DFT results

InP (indium phosphide), hydrogen replacing phosphorus, charge state 0, optimized geometry with off-center H, similar to an interstitial-vacancy complex
functional: HSE06
interatomic distance from H to each of its 2 nearest In among the neighbours of H and of its original site: 2.02 angstrom
H–In stretching force constant for the 2 nearest In atoms among the neighbors of H and of its initial site: 0.7 eV/Å²
H–In distance (3rd to 4th nearest In among the neighbors of H and of its initial site): 3.31 angstrom
stretching constant k(H–In) for the 3rd–4th nearest In among atoms neighboring H or its starting site: 0.1 eV/Å²